crystal	space group	system	functional	remark	result
AgMg2AlTe4	I-42m	interstitial Na	the study of a defect in HSE06 (with r2SCAN+rVV10's lattice and size correction)	-	HSE06 donor charge transition level below the conduction band minimum 0.37 eV; defect acceptor ionization energy E_A − E_V calculated with HSE06 2.33 eV; HSE06 energy separation between the deepest defect level and the nearest band edge 0.37 eV
orthorhombic Bi2O2S	Pnnm	Si replacing Bi (Si(Bi))	the study of a defect in HSE06 (with r2SCAN's lattice and size correction)	-	HSE06 donor charge transition level below the conduction band minimum 0.03 eV; defect acceptor ionization energy E_A − E_V calculated with HSE06 1.61 eV; HSE06 energy separation between the deepest defect level and the nearest band edge 0.36 eV
rhombohedral bismuth tin sulfide (Bi2SnS4)	R-3m	vanadium replacing Bi	the study of a defect in HSE06 (with r2SCAN+rVV10's lattice and size correction)	-	HSE06 donor charge transition level below the conduction band minimum 0.72 eV; defect acceptor ionization energy E_A − E_V calculated with HSE06 0.74 eV; HSE06 energy separation between the deepest defect level and the nearest band edge 0.30 eV
tetragonal Zn2SnGeAs4	I-4	S replacing As (S(As))	a hydrogen-like model (on r2SCAN's band mass)	a hydrogen-like estimate	HSE06 donor charge transition level below the conduction band minimum 0.00 eV; HSE06 energy separation between the deepest defect level and the nearest band edge 0.00 eV